Calculated properties

α-Al2O3 [R-3c], complex formed by F replacing O and Ca replacing Al, charge +2, spin 1, about C1 symmetry, nucleus: O with 4 Al at 1.88 to 2.15 Å and 1 O at 2.13 Å, with the most spin
functional: HSE06 hybrid DFT
net p-electron spin within the atom's projector augmented-wave sphere: 0.414 electrons